According to r2SCAN+rVV10 + transition-state theory with a kT/h prefactor, an O vacancy adjacent to the Si(001)/SiO2 interface in model 3 (0.9 Å into the Si from interface 1, total charge 0, reaction: Si-Si + H2 → Si-H + H-Si) (remark: one path at one site in one model; not checked against measurements) has a log10 of the zero-point-corrected forward rate per second (at 125 °C) of -5.6, a log10 of the zero-point-corrected forward rate per second (at 400 °C) of 2.2, a log10 of the zero-point-corrected reverse rate per second (at 125 °C) of -11.5 and a log10 of the zero-point-corrected reverse rate per second (at 400 °C) of -1.3. At the LC-ωPBE + transition-state theory with a kT/h prefactor level, a Si dangling bond backed by three C near the nitrided SiO2/4H-SiC interface on the polar faces (0.7 Å into the 4H-SiC from interface 1, the Si face, (0001), of 4H-SiC against nitrided SiO2, total charge 0, reaction: Si• + HCl → Si-Cl + H) (remark: one path at one site in one model; not checked against measurements) shows a log10 of the zero-point-corrected forward rate per second (at 125 °C) of 10.3, a log10 of the zero-point-corrected forward rate per second (at 400 °C) of 11.6, a log10 of the zero-point-corrected reverse rate per second (at 125 °C) of 0.3 and a log10 of the zero-point-corrected reverse rate per second (at 400 °C) of 5.7. According to HISS + transition-state theory with a kT/h prefactor, an unsaturated bond on a Si atom bonded to three O atoms, close to the interface of SiO2 on Si0.75Ge0.25(110) strained to match Si (4.3 Å into the amorphous SiO2 from interface 2, total charge 0, reaction: Si-H → bare Si + H on a nearby anion) (remark: one path at one site in one model; the same calculation in HSE06 missed its lab check) has a log10 of the zero-point-corrected forward rate per second (at 125 °C) of -37.8 and a log10 of the zero-point-corrected forward rate per second (at 400 °C) of -16.8.